Computed values

Crystal; Symmetry; Case; Method; Result
WPt4Ag3; I4/mmm, tetragonal; -; DFT-r2SCAN; "single-crystal elastic constant C33 240.1 GPa; single-crystal elastic constant C44 79.53 GPa; Hill-averaged Poisson ratio 0.338; longitudinal sound speed in the polycrystalline material 4.062 km s⁻¹; polycrystalline shear wave velocity 2.010 km s⁻¹; θD from the mean sound velocity 266.6 K"
WHfS4; P-6m2, hexagonal; -; rev-vdW-DF2; "single-crystal elastic constant C33 49.09 GPa; single-crystal elastic constant C44 8.99 GPa; Hill-averaged Poisson ratio 0.281"
Al4P3Bi; I-42m, tetragonal; -; DFT-r2SCAN; "single-crystal elastic constant C33 115.5 GPa; single-crystal elastic constant C44 57.33 GPa; Hill-averaged Poisson ratio 0.257; longitudinal sound speed in the polycrystalline material 6.033 km s⁻¹; polycrystalline shear wave velocity 3.451 km s⁻¹; θD from the mean sound velocity 402.4 K"
Ta4NbW5; P4/mmm; -; DFT-PBEsol; "single-crystal elastic constant C33 386.6 GPa; single-crystal elastic constant C44 73.84 GPa; Hill-averaged Poisson ratio 0.360; longitudinal sound speed in the polycrystalline material 4.596 km s⁻¹; polycrystalline shear wave velocity 2.151 km s⁻¹; θD from the mean sound velocity 283.3 K"
Ti4MnPd3; P4/mmm, tetragonal; -; DFT-r2SCAN; "single-crystal elastic constant C33 221.6 GPa; single-crystal elastic constant C44 67.25 GPa; Hill-averaged Poisson ratio 0.367; longitudinal sound speed in the polycrystalline material 5.494 km s⁻¹; polycrystalline shear wave velocity 2.522 km s⁻¹; θD from the mean sound velocity 344.2 K"
HfAgSi2; P4/nmm; -; DFT-HSE06; "single-crystal elastic constant C33 178.8 GPa; single-crystal elastic constant C44 82.12 GPa; Hill-averaged Poisson ratio 0.254; longitudinal sound speed in the polycrystalline material 5.201 km s⁻¹; polycrystalline shear wave velocity 2.986 km s⁻¹; θD from the mean sound velocity 386.5 K"
Ca2TeF2; P-3m1; -; DFT-HSE06; "single-crystal elastic constant C33 115.2 GPa; single-crystal elastic constant C44 33.16 GPa; Hill-averaged Poisson ratio 0.285; longitudinal sound speed in the polycrystalline material 4.624 km s⁻¹; polycrystalline shear wave velocity 2.537 km s⁻¹; θD from the mean sound velocity 304.9 K"
titanium disulfide; P4_2/nmc, tetragonal; -; r2SCAN+D3(BJ); "single-crystal elastic constant C33 27.33 GPa; single-crystal elastic constant C44 8.58 GPa; Hill-averaged Poisson ratio 0.273"
La2Rh4PdBi3; P-4m2, tetragonal; -; DFT-PBEsol; "single-crystal elastic constant C33 149.3 GPa; single-crystal elastic constant C44 31.18 GPa; Hill-averaged Poisson ratio 0.387; longitudinal sound speed in the polycrystalline material 3.683 km s⁻¹; polycrystalline shear wave velocity 1.583 km s⁻¹; θD from the mean sound velocity 191.4 K"
ordered Mg0.5Cd0.5S0.25Se0.75; P3m1, trigonal; -; DFT-HSE06; "single-crystal elastic constant C33 82.03 GPa; single-crystal elastic constant C44 15.51 GPa; Hill-averaged Poisson ratio 0.351; longitudinal sound speed in the polycrystalline material 4.227 km s⁻¹; polycrystalline shear wave velocity 2.023 km s⁻¹; θD from the mean sound velocity 226.6 K"
In6GaP7; R3, rhombohedral; -; DFT-PBEsol; "single-crystal elastic constant C33 130.4 GPa; single-crystal elastic constant C44 30.36 GPa; Hill-averaged Poisson ratio 0.286; calculated Vickers hardness (empirical relation) 5.212 GPa; longitudinal sound speed in the polycrystalline material 4.941 km s⁻¹; polycrystalline shear wave velocity 2.706 km s⁻¹"
Ca7Sb3O2; I4/mmm, tetragonal; keeping the Ca7Bi3O2 lattice; DFT-r2SCAN; "single-crystal elastic constant C33 45.61 GPa; single-crystal elastic constant C44 33.45 GPa; Hill-averaged Poisson ratio 0.237; longitudinal sound speed in the polycrystalline material 4.676 km s⁻¹; polycrystalline shear wave velocity 2.744 km s⁻¹; θD from the mean sound velocity 309.0 K"
Lu2BiO2; I4/mmm; -; DFT-PBEsol; "single-crystal elastic constant C33 123.7 GPa; single-crystal elastic constant C44 24.43 GPa; Hill-averaged Poisson ratio 0.293; longitudinal sound speed in the polycrystalline material 3.508 km s⁻¹; polycrystalline shear wave velocity 1.897 km s⁻¹; θD from the mean sound velocity 237.9 K"
MnRh2In4; P4/mmm, tetragonal; -; DFT-r2SCAN; "single-crystal elastic constant C33 141.1 GPa; single-crystal elastic constant C44 67.39 GPa; maximum local spin moment 3.951 μB; Hill-averaged Poisson ratio 0.330; longitudinal sound speed in the polycrystalline material 4.380 km s⁻¹; polycrystalline shear wave velocity 2.207 km s⁻¹"
NiPdSi; P4/nmm, tetragonal; -; DFT-PBEsol; "single-crystal elastic constant C33 364.7 GPa; single-crystal elastic constant C44 82.51 GPa; Hill-averaged Poisson ratio 0.339; longitudinal sound speed in the polycrystalline material 5.989 km s⁻¹; polycrystalline shear wave velocity 2.957 km s⁻¹; θD from the mean sound velocity 426.8 K"
TiGaBr6; R-3, rhombohedral; -; DFT-PBEsol; "single-crystal elastic constant C33 62.30 GPa; single-crystal elastic constant C44 24.58 GPa; Hill-averaged Poisson ratio 0.195; longitudinal sound speed in the polycrystalline material 3.322 km s⁻¹; polycrystalline shear wave velocity 2.045 km s⁻¹; θD from the mean sound velocity 226.9 K"
Sc6In2ON; P4/mmm, tetragonal; -; DFT-r2SCAN; "single-crystal elastic constant C33 210.2 GPa; single-crystal elastic constant C44 83.15 GPa; Hill-averaged Poisson ratio 0.203; longitudinal sound speed in the polycrystalline material 6.594 km s⁻¹; polycrystalline shear wave velocity 4.024 km s⁻¹; θD from the mean sound velocity 507.9 K"
Ba5Sb2OTe; P4/mmm, tetragonal; -; DFT-HSE06; "single-crystal elastic constant C33 59.96 GPa; single-crystal elastic constant C44 15.74 GPa; Hill-averaged Poisson ratio 0.257; longitudinal sound speed in the polycrystalline material 3.443 km s⁻¹; polycrystalline shear wave velocity 1.969 km s⁻¹; θD from the mean sound velocity 192.9 K"
NaLuTe2; R-3m; -; DFT-PBEsol; "single-crystal elastic constant C33 47.23 GPa; single-crystal elastic constant C44 19.51 GPa; Hill-averaged Poisson ratio 0.242; longitudinal sound speed in the polycrystalline material 3.097 km s⁻¹; polycrystalline shear wave velocity 1.807 km s⁻¹; θD from the mean sound velocity 192.7 K"
SrHfTeO6; P312, trigonal; keeping the SrPtTeO6 lattice; DFT-r2SCAN; "single-crystal elastic constant C33 118.9 GPa; single-crystal elastic constant C44 43.84 GPa; Hill-averaged Poisson ratio 0.327; longitudinal sound speed in the polycrystalline material 5.311 km s⁻¹; polycrystalline shear wave velocity 2.694 km s⁻¹; θD from the mean sound velocity 370.7 K"
Pt8Zr; I4/mmm; -; DFT-PBEsol; "single-crystal elastic constant C33 357.7 GPa; single-crystal elastic constant C44 121.7 GPa; Hill-averaged Poisson ratio 0.340; longitudinal sound speed in the polycrystalline material 4.477 km s⁻¹; polycrystalline shear wave velocity 2.207 km s⁻¹; θD from the mean sound velocity 296.2 K"
RbKTiCl6; I-4; on the lattice of RbKZrCl6; DFT-r2SCAN; "single-crystal elastic constant C33 9.75 GPa; single-crystal elastic constant C44 3.21 GPa; Hill-averaged Poisson ratio 0.277; longitudinal sound speed in the polycrystalline material 2.281 km s⁻¹; polycrystalline shear wave velocity 1.268 km s⁻¹; θD from the mean sound velocity 136.4 K"
Hf2TaVCr8; P-4m2, tetragonal; -; DFT-r2SCAN; "single-crystal elastic constant C33 325.5 GPa; single-crystal elastic constant C44 92.27 GPa; Hill-averaged Poisson ratio 0.334; longitudinal sound speed in the polycrystalline material 5.791 km s⁻¹; polycrystalline shear wave velocity 2.890 km s⁻¹; θD from the mean sound velocity 402.5 K"
ordered Zr2In0.5Ga0.5C; R-3m, rhombohedral; -; DFT-PBEsol; "single-crystal elastic constant C33 220.0 GPa; single-crystal elastic constant C44 72.16 GPa; Hill-averaged Poisson ratio 0.243; longitudinal sound speed in the polycrystalline material 5.865 km s⁻¹; polycrystalline shear wave velocity 3.416 km s⁻¹; θD from the mean sound velocity 437.5 K"